Crystal	Symmetry	Case	Functional	Remark	Result
monoclinic HfNb3S8	C2/m	-	rVV10	-	frequency of the lowest Γ-point optical mode (negative values denote imaginary frequencies) 77.22 cm⁻¹
trigonal CsLiHgF6	P312	-	HSE06	-	frequency of the lowest Γ-point optical mode (negative values denote imaginary frequencies) -726.8 cm⁻¹
rhombohedral MnGe4S2Se3	R3m	-	r²SCAN	not the ground state	frequency of the lowest Γ-point optical mode (negative values denote imaginary frequencies) 31.61 cm⁻¹
tetragonal La4Rh4PbSi3	I4mm	-	PBEsol	-	frequency of the lowest Γ-point optical mode (negative values denote imaginary frequencies) 67.06 cm⁻¹
tetragonal ordered Mg0.75Cd0.125Zn0.125	I4/mmm	-	PET-OMat-S (machine-learned potential)	-	frequency of the lowest Γ-point optical mode (negative values denote imaginary frequencies) 67.07 cm⁻¹
In3GaP4	R3m	-	r²SCAN	-	frequency of the lowest Γ-point optical mode (negative values denote imaginary frequencies) 46.90 cm⁻¹; average κ_L at 300 K 35.25 W m-1 K-1; phonon thermal conductivity perpendicular to the c-axis at 300 K 35.46 W m-1 K-1; c-axis κ_lat at 300 K 34.82 W m-1 K-1; isotopically pure lattice thermal conductivity κ_pure at 300 K, averaged over x, y and z 35.71 W m-1 K-1
V3Re5	P4/mmm	-	PBEsol	-	frequency of the lowest Γ-point optical mode (negative values denote imaginary frequencies) 74.36 cm⁻¹; ρ_ph(300 K) in the ab plane 17.36 uOhm cm; c-axis electron-phonon resistivity at 300 K 26.32 uOhm cm; λ_e-ph 0.673; average distance an electron travels between collisions at 300 K 4.444 nm
hexagonal Zr2N2Se	P63/mmc	+0.5% biaxial strain parallel to (0001)	r²SCAN	-	frequency of the lowest Γ-point optical mode (negative values denote imaginary frequencies) 71.41 cm⁻¹